Simulation summary

sodium platinum boride Na2Pt2B (P4/mbm)
functional: r2SCAN
minimum principal-axis plasma energy ħω_p,min: 3.76 eV
total solar absorptance of a smooth, flat surface: 59 %
plasmonic figure of merit −ε′/ε″ at 633 nm: 0.00
optical reflectance for 633 nm light: 21 %
daylight transmittance at a film thickness of 10 nm: 59 %

ZrI2 (Pmn21)
functional: rev-vdW-DF2
magnetic moment per atom: 0.0 μB/atom

ordered Cs0.5Rb0.5CdF3 (P4/mmm)
functional: r2SCAN+rVV10
cell volume per atom: 17 Å³ per atom

RbHg(CO3)F (P-6)
functional: DD-r2SCANH with spin-orbit coupling
theoretical band gap: 5.2 eV

hafnium tantalum telluride HfTaTe (P4/nmm)
functional: r2SCAN
√⟨v_F²⟩: 3.69 10⁵ m/s
difference between the maximum and minimum plasma frequencies (r2SCAN): 1.90 eV

CaNiCu4 (P-6m2)
functional: PBEsol
cell volume per atom: 14 Å³ per atom

Ba-Mg-Pt compound BaMg2Pt2 (I4/mmm)
functional: PBE
magnetic moment per atom: 0.0 μB/atom

niobium antimonide Nb3Sb (Pm-3n)
functional: r2SCAN
phonon-limited resistivity at 300 K along the most conductive direction (r2SCAN): 75.21 μΩ·cm

scheelite-type NaTcO4 (I41/a)
functional: rev-vdW-DF2
theoretical density: 3.69 g/cc
energy relative to competing phases: -142 meV/atom

lithium technetium oxide LiTcO3 (Pm-3m)
functional: r2SCAN
E_f: -1.7 eV atom⁻¹

SCl2 (P-421m)
functional: r2SCAN+rVV10
magnetic moment per atom: 0.0 μB/atom

NaCaYCdF8 (I-4m2)
functional: r2SCAN
E_f: -3.7 eV atom⁻¹

ordered Ga0.5Al0.5As (P-4m2)
functional: r2SCAN
E_f: -0.5 eV atom⁻¹

BeGeN2 (Pm)
functional: r2SCAN
electron effective mass m*: 0.31 m₀

KPtB (P-6m2)
functional: r2SCAN, from the optical spectrum
conduction-electron plasma energy: 5.70 eV

ordered W0.5Mo0.5S2 (P-6m2)
functional: r2SCAN+D4
cell volume per atom: 18 Å³ per atom